Calculated properties

Within HSE06-D3(BJ)//r2SCAN+rVV10, the reaction Al-O-H* + GaMe3 → Al-O-GaMe2* + CH4 (next cycle's ligand exchange; following O-H* + AlMe3 → O-AlMe2* + CH4 and then O-AlMe2* + H2O → O-AlMe(OH)* + CH4 and then O-AlMe(OH)* + H2O → O-Al(OH)2* + CH4; the grafted Al is bonded to one O and one OH of the surface) on α-cristobalite SiO2(101) with 4.9 single silanols per nm² (1.63 nm² cell) (remark: r2SCAN+rVV10 missed its lab check on barriers; the reference surface relaxed to a lower form; the starting fragment isn't quite the equation's) is found to have an intrinsic activation energy (adsorbed state to transition state) of 0.59 eV, a transition-state energy relative to the separated reactants of -0.49 eV and a reverse activation energy relative to the adsorbed products of 1.66 eV. Within HSE06-D3(BJ)//r2SCAN+rVV10 with a CCSD(T) cluster correction, the etch step (*Ge)GeHF2 → *GeF + GeHF(g) (GeHF leaving) on Ge(111):H (1 H per top Ge) (computational cell spanning 1.25 nm² in the surface plane) (remark: r2SCAN+rVV10 missed its lab check on barriers; the products lie above the transition state; the saddle covers only part of the step) is found to have an E_act of 1.63 eV and a max(E_later − E_earlier) over all pairs of states on the reaction pathway, desorption included of 1.97 eV.